formula, space group, case, functional, remark, pair interaction energy (negative = attractive) [eV]
Ga6Al2P2SiSb5, P1, close dopant pair, r²SCAN, doubtful: the reference from which the result counts may be unsound, 0.185